splitting of CH3C(CH2)O* into co-products CH3CO* and CH2* on the (110) face of molybdenum
functional: rev-vdW-DF2
r‡(C–C), breaking bond: 2.03 angstrom
magnitude of the imaginary frequency at the transition state in the rigid-slab approximation: 245 cm⁻¹
net QTAIM charge on the adsorbate in the transition state: -1.25 e
zero-point energy correction to the forward activation energy: -0.09 eV

gas-phase reaction [Ta(OMe)5]2 → 2 Ta(OMe)5
functional: a collision-limit estimate on PBE0-D3(BJ)
remark: not checked against measurements
log10(k∞,max/s⁻¹) at 200 °C: 6.4
log10(k∞,max/s⁻¹) at 300 °C: 9.0
log10(k∞,max/s⁻¹) at 400 °C: 10.8

initially clean Cu(100) after adsorption of 11.8 O atoms per nm², 1.01 nm² slab cell
functional: r2SCAN+rVV10
remark: a rebuilt layer, which a real surface needn't reach; from a provisional projection
mean ICOHP of the intact Cu–Cu back bonds before modification, for surface Cu bonded to 2 O of the added atoms: -0.93 eV
post-modification mean ICOHP of surviving Cu-Cu back bonds at surface Cu bonded to 2 added O: -0.64 eV

reaction Ti(N(CH3)2)2(C2H5)Cl* + H* → Ti(N(CH3)2)2Cl* + C2H6* on Al-terminated γ-TiAl(110)
functional: RPBE//rev-vdW-DF2
activation barrier with respect to the separately adsorbed reactants: 0.92 eV